DFT results

crystal, symmetry, method, remark, k at 589 nm
Cd2Sn2STe3, "P4mm, #99", DFT (PBEsol), doubtful, 3.511